[r2SCAN+SOC] Mo2Te3S, sheet, +4.8% biaxial strain in its plane: calculated band gap = 0.44 eV
[DFT (PBEsol)] NiCo3Ge2Si2 (space group #6), in the unit cell of Pt3NiGe2Si2: density of states within about 0.2 eV of the Fermi level = 0.610 states/eV per atom